| formula | symmetry | case | theory | remark | result |
|---|---|---|---|---|---|
| InI (indium monoiodide) | No. 221 | - | DFT (r2SCAN) | - | directional harmonic mean hole mass ⟨1/m_h*⟩⁻¹ 0.278 mₑ; Voigt–Reuss–Hill shear modulus 6.97 GPa; E_Hill 18.71 GPa; elastic stiffness constant C11 34.38 GPa; elastic stiffness constant C12 12.39 GPa |
| Ba2ZrTiO6 | Fm-3m | - | DFT (LDA) | - | directional harmonic mean hole mass ⟨1/m_h*⟩⁻¹ 1.131 mₑ |
| BaO2 (barium dioxide) | No. 62 | at 3 GPa | DFT (r2SCAN) | doubtful | directional harmonic mean hole mass ⟨1/m_h*⟩⁻¹ 2.440 mₑ |
| Cu2ScGaO4 | No. 164 | - | DFT (PBE) | doubtful | directional harmonic mean hole mass ⟨1/m_h*⟩⁻¹ 1.154 mₑ |
| rock-salt magnesium monosulfide | - | - | DFT (PBE) | - | directional harmonic mean hole mass ⟨1/m_h*⟩⁻¹ 0.501 mₑ |
| Pb4Hg4S7Se | Cm | on the lattice of Pb4Cd4S7Se | DFT (PBEsol) | doubtful | directional harmonic mean hole mass ⟨1/m_h*⟩⁻¹ 0.560 mₑ |
| Ge2SiN4 | No. 9 | +3.38% shear, axes [010] and [001] | optB88-vdW | doubtful | directional harmonic mean hole mass ⟨1/m_h*⟩⁻¹ 1.410 mₑ |
| B6N5P | No. 8 | biaxial ε_∥ = -1%, (010) plane | DFT (r2SCAN) | - | directional harmonic mean hole mass ⟨1/m_h*⟩⁻¹ 0.338 mₑ; energy relative to the unstrained structure 3.682 meV atom⁻¹; average of the two in-plane principal stresses (tension taken as positive) -8.828 GPa |